First-principles data

crystal & space group & functional & computed band gap [eV] \\
\hline
Zr2SeTe2S & Cm & HSE06+D3(BJ) & 0.42 \\
KNaLiRhH6 & F-43m & DD-r2SCANH & 5.18 \\